Computed values

1. Ba3SrGe2O6 in P-3m1, (10-10) biaxial strain, ε_∥ = +2%, ε_⊥ = 0: rev-vdW-DF2 hole effective mass (harmonic mean over directions) 0.944 m₀
2. intermetallic Ag2CuIn2 in C2/m: r2SCAN meta-GGA D(E) averaged from about 0.2 eV below to about 0.2 eV above E_F 0.280 states/eV per atom
3. tin(IV) sulfide (SnS2), 2D sheet: DFT (PBEsol) electron effective mass 0.37 m₀
4. BiTl2FeO6 in R3: r2SCANh (remark: not the ground state) mean atomic volume 14 Å3/atom
5. intermetallic Au5Zn3 in P4/mmm: r2SCAN meta-GGA formation energy -0.2 eV per atom
6. platinum palladium vanadium silicide (PtPdV6Si4) in Pm: mBEEF D(E) averaged from about 0.4 eV below to about 0.4 eV above E_F 0.655 states/eV per atom
7. vanadium ditelluride (VTe2) in P-3m1: HSE06 hybrid DFT magnetization M 0.5 μ_B/atom
8. hafnium zirconium molybdenum silicide (HfZr3Mo2Si4) in Cm: r2SCAN+SOC D(E) averaged from about 0.4 eV below to about 0.4 eV above E_F 0.355 states/eV per atom
9. W3Se2Te4 in P-6m2, at the lattice parameters of V3Se2Te4: HSE06 hybrid DFT calculated min. direct gap 0.449 eV
10. C6H9NO4S in P21/c, at a pressure of 2 GPa: HSEsol calculated band gap 4.7 eV
11. calcium zirconium platinum phosphide (Ca2ZrPt7P3) in I-4m2: SG4 mean atomic volume 17 Å3/atom
12. intermetallic TiV2W in Immm: r2SCAN+rVV10 D(E) averaged from about 0.2 eV below to about 0.2 eV above E_F 1.269 states/eV per atom, average Fermi velocity 3.232 10⁵ m/s